Simulation summary

r²SCAN+D4 gives the (11-20) surface of La2BiTe (R-3m) (9.2 Å film) an electronic density of states near the Fermi level (within about 0.2 eV) of 0.570 states/eV per atom.

r²SCAN gives the (110) face of monoclinic Au2Pd8Te (C2/m, monoclinic) (film thickness 11.6 Å) an electronic density of states near the Fermi level (within about 0.2 eV) of 0.759 states/eV per atom.

r²SCAN+SOC gives the (001) face of tetragonal AuNbTi (P4/nmm, tetragonal) (film thickness 9.2 Å) an electronic density of states near the Fermi level (within about 0.2 eV) of 1.109 states/eV per atom.

HSE12+SOC predicts that the (110) face of tetragonal AlZnY2 (P4/mmm, tetragonal) (film thickness 10.0 Å) has an electronic density of states near the Fermi level (within about 0.2 eV) of 0.590 states/eV per atom.

PBEsol gives the (101) surface of BaPd2Au4 (I4/mmm) (12.9 Å film) (remark: doubtful) an electronic density of states near the Fermi level (within about 0.2 eV) of 0.367 states/eV per atom.

r²SCAN predicts that Zr2PdGe2 (P4/mbm) (remark: doubtful: the average over energy may be far from the value at the Fermi level itself, and can even change the other way) has an electronic density of states near the Fermi level (within about 0.2 eV) of 0.436 states/eV per atom.

r²SCAN gives the (11-20) face of hexagonal AgNi2Co3 (P-6m2, hexagonal) (film thickness 5.1 Å) an electronic density of states near the Fermi level (within about 0.2 eV) of 0.764 states/eV per atom, a DOS spin polarization near EF of -56.91 % and a maximum site-projected spin moment of 2.123 μB.

r²SCAN predicts that the (001) surface of ZrCoGe (Pnma) (10.7 Å film) has an electronic density of states near the Fermi level (within about 0.2 eV) of 0.845 states/eV per atom.

r²SCAN gives a (001) thin film of CuPt2 (ca. 11 Å thick, outermost platinum exchanged for palladium) an electronic density of states near the Fermi level (within about 0.2 eV) of 1.107 states/eV per atom.

PBEsol predicts that the (10-10) face of trigonal Zr2N (P-3m1, trigonal) (film thickness 11.3 Å) has an electronic density of states near the Fermi level (within about 0.2 eV) of 1.093 states/eV per atom.

r²SCAN+SOC predicts that the (100) surface of PdPtGe (I-4m2) (7.9 Å film) has an electronic density of states near the Fermi level (within about 0.2 eV) of 0.585 states/eV per atom.

PBEsol predicts that the (11-20) face of rhombohedral ScYLa2 (R3m, rhombohedral) (film thickness 3.5 Å) has an electronic density of states near the Fermi level (within about 0.2 eV) of 2.566 states/eV per atom.

r²SCAN gives a (100) thin film of Sc4SiPS2 (ca. 10 Å thick, outermost scandium exchanged for lutetium) (remark: doubtful) an electronic density of states near the Fermi level (within about 0.2 eV) of 0.240 states/eV per atom.

PBEsol gives the (10-10) face of hexagonal AuCa6Sb2 (P-62m, hexagonal) (film thickness 7.1 Å) an electronic density of states near the Fermi level (within about 0.2 eV) of 0.571 states/eV per atom.

HSE06 predicts that rhombohedral Ga2In2BAs5 (R3m, rhombohedral) has an electronic density of states near the Fermi level (within about 0.2 eV) of 0.027 states/eV per atom.

r²SCAN gives the (100) face of tetragonal Al2Au2Y (I4/mmm, tetragonal) (film thickness 10.2 Å) (remark: doubtful) an electronic density of states near the Fermi level (within about 0.2 eV) of 0.581 states/eV per atom.

optPBE-vdW predicts that a (110) thin film of Al3AuRu2 (~11 Å thick, indexed on the ordered crystal's axes, outermost Al replaced by Ga) has an electronic density of states near the Fermi level (within about 0.2 eV) of 0.355 states/eV per atom.

HSE06 predicts that the (110) face of tetragonal In5NiCo4 (P4/mmm, tetragonal) (film thickness 4.4 Å) has an electronic density of states near the Fermi level (within about 0.2 eV) of 0.272 states/eV per atom, a DOS spin polarization near EF of 11.94 % and a maximum site-projected spin moment of 1.971 μB.

r²SCAN predicts that the (11-20) face of trigonal Al2Ga3Y (P-3m1, trigonal) (film thickness 6.8 Å) (remark: doubtful) has an electronic density of states near the Fermi level (within about 0.2 eV) of 0.409 states/eV per atom.

PBEsol gives the (11-20) face of rhombohedral GaAgMgBa (R3m, rhombohedral) (film thickness 7.0 Å) an electronic density of states near the Fermi level (within about 0.2 eV) of 0.802 states/eV per atom.

HSE06 gives the (110) surface of Sc4ZrAg5 (P4/mmm) (4.7 Å film) an electronic density of states near the Fermi level (within about 0.2 eV) of 0.974 states/eV per atom.

PBEsol gives the (100) face of tetragonal Bi2CoLa4 (I4/mmm, tetragonal) (film thickness 9.9 Å) an electronic density of states near the Fermi level (within about 0.2 eV) of 1.004 states/eV per atom.

r²SCAN+rVV10 gives the (110) surface of Rh8Ni (I4/mmm) (16.9 Å film) an electronic density of states near the Fermi level (within about 0.2 eV) of 1.556 states/eV per atom.

LDA predicts that Zr2TiSi2 (P4/mbm) has an electronic density of states near the Fermi level (within about 0.2 eV) of 1.016 states/eV per atom.

LDA gives the (010) face of monoclinic Ga4Ni2Ca3 (C2/m, monoclinic) (film thickness 8.6 Å) an electronic density of states near the Fermi level (within about 0.2 eV) of 0.561 states/eV per atom.

r²SCAN gives the (11-20) face of perovskite NiLaO3 (R-3c, rhombohedral) (film thickness 8.1 Å) an electronic density of states near the Fermi level (within about 0.2 eV) of 0.178 states/eV per atom, a DOS spin polarization near EF of 52.80 % and a maximum site-projected spin moment of 1.034 μB.

WC gives a (110) thin film of Ru2TiGe (ca. 8 Å thick, outermost germanium exchanged for tin) an electronic density of states near the Fermi level (within about 0.2 eV) of 0.585 states/eV per atom.

PBEsol gives the (110) face of tetragonal CuPd3Pt2 (P4/mmm, tetragonal) (film thickness 5.8 Å) an electronic density of states near the Fermi level (within about 0.2 eV) of 1.595 states/eV per atom.

HISS predicts that the (100) face of tetragonal MnNb2Si2 (P4/mbm, tetragonal) (film thickness 12.6 Å) (remark: not the ground state) has an electronic density of states near the Fermi level (within about 0.2 eV) of 0.297 states/eV per atom, a DOS spin polarization near EF of 34.53 % and a maximum site-projected spin moment of 4.311 μB.

HSE06 predicts that the (10-11) surface of Cu (R-3m) (10.8 Å film) has an electronic density of states near the Fermi level (within about 0.2 eV) of 0.231 states/eV per atom.

HSE06 gives tetragonal Zn4IrSc5 (P4/mmm, tetragonal) an electronic density of states near the Fermi level (within about 0.2 eV) of 0.507 states/eV per atom.

r²SCAN+SOC gives the (110) face of MnP-type PdGe (Pnma, orthorhombic) (film thickness 7.6 Å) (remark: doubtful) an electronic density of states near the Fermi level (within about 0.2 eV) of 0.413 states/eV per atom.